polar o-HfO2 with 6.25% of the cations replaced by Gd and 1.56% of the O sites left vacant as compensation ((001) film at -1% biaxial strain, one quasi-random Hf30Gd2O63 cell) was studied in r²SCAN+rVV10, where its effective coordination number of Gd equals 6.4, its mean bond length of Gd equals 2.282 Å, its effective coordination number of Hf equals 6.7, its mean bond length of Hf equals 2.122 Å, its effective coordination number of O equals 3.4 and its mean bond length of O equals 2.126 Å.
Gd-doped, O-deficient tetragonal ZrO2 (P42/nmc) with Gd on 6.25% of cation sites and compensating vacancies on 1.56% of O sites (clamped to the polar phase's (001) plane at -1% biaxial strain, in its own lowest orientation, one quasi-random Zr30Gd2O63 cell) was studied in r²SCAN+rVV10, where its effective coordination number of Gd equals 7.7, its mean bond length of Gd equals 2.339 Å, its effective coordination number of Zr equals 6.7, its mean bond length of Zr equals 2.152 Å, its effective coordination number of O equals 3.4 and its mean bond length of O equals 2.161 Å.